Computed values

formula, symmetry, system, theory, computed Eg (direct) [eV]
In2Al3As5(11-20), R3m, slab thickness = 6.2 Å, PBE, 0.479